Crystal	Space group	Functional	Result
BaPdIn$_{2}$Ge	I4mm, #107	DFT (r2SCAN)	rigidity modulus 29.0 GPa; E 75.2 GPa; transverse contraction ratio 0.30; theoretical density 7.25 g cm⁻³; bulk modulus (K) 61.2 GPa; universal anisotropy index A^U 0.15
FeNi$_{4}$Pt	Cmmm, #65	DFT (r2SCAN)	stiffness coefficient c$_{11}$ 302 GPa; stiffness coefficient c$_{12}$ 178 GPa; stiffness coefficient c$_{13}$ 175 GPa; stiffness coefficient c$_{22}$ 288 GPa; stiffness coefficient c$_{23}$ 171 GPa; stiffness coefficient c$_{33}$ 308 GPa